Computed values

Au2Ag3 (space group C2/m)
functional: hybrid DFT (HSE06)
remark: doubtful: the k-mesh, or the interpolation on it, may be too coarse
D(E) averaged from about 0.4 eV below to about 0.4 eV above E_F: 0.216 states/eV per atom